{"formula": "bare Ag(111)", "case": "recoil ejection of Ag from the surface, kick along the outward normal to the Ag atom, which has 9 Ag-Ag bonds to the surface and is outermost, 0.86 nm² cell at 0 K, one trajectory after a recoil of 3.86 eV", "xc": "r2SCAN molecular dynamics", "local moment μ_Ag (within atomic spheres, t = 190.77 fs) [μ_B]": 0.00, "local moment μ_Ag (within atomic spheres, t = 244.77 fs) [μ_B]": 0.29}